Computed values

[PBEsol] tetragonal InSn2 in No. 139, (001) face, 14.7-Å-thick slab (remark: doubtful): density of electronic states g(E) within roughly 0.2 eV on either side of the Fermi level = 0.623 states/eV per atom